Crystal	Case	Theory	Remark	Result
uncovered cubic TaN(100) in a distorted form	reaction hexyne → C6H9* + H* (by C-H scission, with the H going to the surface's N; hexyne = 3-hexyne), 1.54 nm² cell	r²SCAN+rVV10	not checked against measurements; a structure isn't fully relaxed; other bonds change too; the ideal slab's distortion is peculiar to this cell	energy change of reaction from isolated reactants to adsorbed products -2.27 eV
clean Mo(110)	reaction MoCl5 → MoCl4* + Cl* at a full inhibitor layer of iodoethane (bound by EtI → C2H5* + I*; 2.6 per nm²), less one molecule per cell,, 1.54 nm² cell	rev-vdW-DF2//r²SCAN+rVV10	not checked against measurements; its electronic state is in doubt; the inhibitors move aside, over an unknown barrier	energy change of reaction from isolated reactants to adsorbed products -5.52 eV
Si(110) slab with one H adsorbed on each Si atom of the top layer	reaction Si-H* + Hf(NEtMe)4 → Si-Hf(NEtMe)3* + HNEtMe (Hf(NEtMe)4 = tetrakis(ethylmethylamido)hafnium), 1.25 nm² cell, gas at 10 Pa	transition-state theory on optB88-vdW//r²SCAN+rVV10	r2SCAN+rVV10 missed its lab check on sticking probabilities; a higher saddle may lie on the way	decadic logarithm of the reaction probability per incident molecule at 250 °C -5.1
α-cristobalite SiO2(101) with 4.9 Si-H per nm²	tetrakis(ethylmethylamido)hafnium adsorbed, 1.63 nm² cell, gas at 10 Pa	transition-state theory on r²SCAN+rVV10	not checked against measurements	log10(θ) at adsorption-desorption equilibrium for the intact molecule, 250 °C, reactions ignored -9.2
pristine TiN(100)	reaction Mo(cht)(CO)3 → Mo(cht)(CO)2* + CO* (Mo(cht)(CO)3 = tricarbonyl(cycloheptatriene)molybdenum) at a full inhibitor layer of pyridine (bound by pyridine → C5H4N* + ½ H2; 4.5 per nm²), 1.78 nm² cell, gas at 10 Pa	transition-state theory on optB88-vdW//r²SCAN+rVV10	not checked against measurements; from a constrained structure, not a true saddle; its electronic state is in doubt; with estimated vibrations	log10 k_fwd (k_fwd in s⁻¹, adsorbed reactant) at 250 °C -53.7
a-HfO2 (6.7 OH/nm²)	reaction Hf(NMe2)4 → HfC8H24N4(H)* (in which the surface's O-H bond parts, with what it took from the surface in brackets; Hf(NMe2)4 = tetrakis(dimethylamido)hafnium) at a full inhibitor layer of octylphosphonic acid (bound by OctPO3H2 + OH* → PC8H17O3* + H* + H2O; 5.0 per nm²), less one molecule per cell,, 1.19 nm² cell	rev-vdW-DF2//r²SCAN+rVV10	not checked against measurements; from a constrained structure, not a true saddle; one patch of a glass that a learned potential made; the reference layer relaxed to a lower form	ETS relative to the separated reactants 3.27 eV; ΔE‡ (from the adsorbed state) 3.94 eV
clean Ru(0001)	HfCl4 adsorbed on a full inhibitor layer of ethanol (bound by EtOH → C2H5O* + ½ H2; 5.7 per nm²), 1.57 nm² cell, gas at 10 Pa	transition-state theory on rev-vdW-DF2//r²SCAN+rVV10	not checked against measurements; it binds more strongly between the inhibitors; with estimated vibrations	log10(θ) at adsorption-desorption equilibrium for the intact molecule, 250 °C, reactions ignored -10.4
non-crystalline Si3N4 with 4.3 surface NH2 and 4.3 surface NH per square nanometer	reaction [C6H5O]* + HfCl4 → Cl* + [C6H5O]HfCl3 at a full inhibitor layer of phenol (bound by phenol → C6H5O* + H*; 1.7 per nm²), 1.16 nm² cell, gas at 10 Pa	transition-state theory on HSE06-D3(BJ)//r²SCAN+rVV10	not checked against measurements; its edge-sharing tetrahedra may be unusually reactive; one patch of a glass that a learned potential made; the slab has a lower form; with estimated vibrations	log10 k_fwd (k_fwd in s⁻¹, adsorbed reactant) at 250 °C -7.7
clean W(110)	reaction ZrCp(NMe2)3 → C11H22N3Zr* + H* (by C-H scission; ZrCp(NMe2)3 = (cyclopentadienyl)tris(dimethylamido)zirconium) at a full inhibitor layer of butanethiol (bound by BuSH → C4H9S* + ½ H2; 6.1 per nm²), 1.48 nm² cell	rev-vdW-DF2//r²SCAN+rVV10	not checked against measurements; from a constrained structure, not a true saddle	ETS relative to the separated reactants 6.89 eV; ΔE‡ (from the adsorbed state) 7.34 eV; change in transition-state energy due to the inhibitor (inhibited − uninhibited, most favorable site on each) 9.85 eV
amorphous MoO3, OH coverage 4.1 nm⁻² (native MoOx model)	reaction Ru(EtCp)(dmpd) → RuC14H20* (in which its Ru-C bond parts; Ru(EtCp)(dmpd) = (2,4-dimethylpentadienyl)(ethylcyclopentadienyl)ruthenium), 1.46 nm² cell	rev-vdW-DF2//r²SCAN+rVV10	r2SCAN+rVV10 missed its lab check on barriers; a spin crossing wasn't calculated; an approximate top, which may be no true saddle; its electronic state is in doubt; one patch of a glass that a learned potential made; the path was followed in a higher electronic state	ETS relative to the separated reactants -0.59 eV
Si0.5Ge0.5(100), with OH on each dimer's Si and H on its Ge, on alternate sides of the row	reaction O-[C3H9Si]* + HfCl4 → O-HfCl3* + [C3H9Si]Cl at a full inhibitor layer of (dimethylamino)trimethylsilane (bound by SiMe3(NMe2) + H* → SiC3H9* + C2H7N; 3.3 per nm²), less one molecule per cell,, 1.22 nm² cell	ωB97M-V//r²SCAN+rVV10	not checked against measurements; one random arrangement of the alloy	ETS relative to the separated reactants 0.94 eV; ΔE‡ (from the adsorbed state) 2.28 eV; energy change of reaction from isolated reactants to adsorbed products 0.04 eV; overall reaction energy, separated reactants to separated products -0.03 eV
bare Cu(111)	reaction C8H18O3P* + H2 → OctPO3H2 + H* at a full inhibitor layer of octylphosphonic acid (bound by OctPO3H2 → PC8H18O3* + ½ H2; 5.4 per nm²), 1.48 nm² cell, gas at 10 Pa	transition-state theory on optB88-vdW//r²SCAN+rVV10	r2SCAN+rVV10 missed its lab check on layers' densities and losses; other bonds change too	Arrhenius-form activation energy for release of the gaseous product from the surface at 250 °C 1.39 eV; log10 of the desorption rate constant of the gaseous product in s⁻¹ at 250 °C 9.9
amorphous Al2O3 with 7.2 OH per nm²	bis(tert-butylimido)bis(dimethylamido)molybdenum adsorbed on a full inhibitor layer of acetic acid (bound by AcOH + OH* → C2H3O2* + H2O; 5.4 per nm²), less one molecule per cell,, 1.11 nm² cell	rev-vdW-DF2//r²SCAN+rVV10	not checked against measurements; crowded by its periodic images; one patch of a glass that a learned potential made; the reference layer relaxed to a lower form; the slab has a lower form	adsorption energy of the intact molecule, negative when bound -0.99 eV
Si0.5Ge0.5(100)-(2×1):H with one H bonded to each dimer atom versus amorphous SiO2 with 4.1 OH per square nanometre	initial uptake of bis(cyclopentadienyl)ruthenium with no inhibitor, precursor at 10 Pa	transition-state theory on r²SCAN+rVV10 (no better than guessing on published processes)	this method missed its lab check on sticking probabilities; first steps on ideal surfaces, not a film's selectivity; one patch of a glass that a learned potential made; the slab has a lower form; this approach missed its lab check on selectivity	log10 of the uptake rate on H-terminated SiGe over that on SiO2 at 150 °C -0.1; log10 of the uptake rate on H-terminated SiGe over that on SiO2 at 250 °C -0.9; log10 of the uptake rate on H-terminated SiGe over that on SiO2 at 350 °C -1.3
clean Rh(111)	reaction HfCl4 → HfCl3* + Cl* at a full inhibitor layer of (dimethylamino)trimethylsilane (bound by SiMe3(NMe2) → SiC5H14N* + ½ H2; 2.0 per nm²), 0.99 nm² cell, gas at 10 Pa	transition-state theory on r²SCAN+rVV10	not checked against measurements; from a constrained structure, not a true saddle; r2SCAN+rVV10's magnetism here may be an artefact; the inhibitors move aside, over an unknown barrier; the rate leaves out the wait in a deeper state, so may be far too fast; the top may be a constrained point on the way into the layer; with estimated vibrations	log10 of the first-order pre-exponential factor for reaction of the adsorbed species in s⁻¹ at 250 °C 12.5; log10 k_fwd (k_fwd in s⁻¹, adsorbed reactant) at 250 °C 7.5
disordered RuO2 layer on Ru(0001), with 3.8 OH per nm² (a model of ruthenium's native oxide)	MoCl5 adsorbed on a full inhibitor layer of aniline (bound by aniline + OH* → C6H6N* + H2O; 3.8 per nm²), less one molecule per cell,, 1.57 nm² cell	transition-state theory on rev-vdW-DF2//r²SCAN+rVV10	not checked against measurements; its electronic state is in doubt; one patch of a glass that a learned potential made; with estimated vibrations	activation energy for molecular desorption from the Arrhenius equation at 400 °C 1.05 eV; log10 of the molecular desorption rate constant in s⁻¹ at 250 °C 8.9; log10 of the molecular desorption rate constant in s⁻¹ at 400 °C 11.1; log10 of the molecular desorption rate constant in s⁻¹ at 550 °C 12.6
a-TiO2 (4.1 OH/nm²)	reaction Mo(C6H6)2 → Mo(C6H6)* + C6H6, 1.46 nm² cell, gas at 10 Pa	transition-state theory on optB88-vdW//r²SCAN+rVV10	r2SCAN+rVV10 missed its lab check on sticking probabilities; a lower path may exist; a spin crossing wasn't calculated; its electronic state is in doubt; one patch of a glass that a learned potential made; the saddle covers only part of the step; the saddle may be that of another motion	log kb (base 10, backward reaction, s⁻¹) at 250 °C 9.6
bare CoSi2(111) with the surface stacking sequence Si/Co/Si	reaction MoCl5 → MoCl4* + Cl* at a full inhibitor layer of (dimethylamino)trimethylsilane (bound by SiMe3(NMe2) → SiC5H14N* + H*; 2.7 per nm²), less one molecule per cell,, 1.10 nm² cell, gas at 10 Pa	transition-state theory on optB88-vdW//r²SCAN+rVV10	not checked against measurements; from a constrained structure, not a true saddle; the adsorbed precursor is ionized, so this holds only at about one per cell; with estimated vibrations	log10 of forward reaction events per site per second at 400 °C, disregarding the reverse reaction 4.1
hydroxylated monoclinic ZrO2(-111), with 4.5 bridging OH per nm², carrying the product of O-H* + Mo(NMe2)4 → O-Mo(NMe2)3* + HNMe2	reaction Mo(NMe2)3* + H2 → MoH(NMe2)2* + HNMe2 (with further changes of bonds), 1.33 nm² cell, gas at 10 Pa	transition-state theory on r²SCAN+rVV10	not checked against measurements; a barrierless path may exist; a structure isn't fully relaxed; the precursor's own reaction is doubtful	log kb (base 10, backward reaction, s⁻¹) at 250 °C 7.7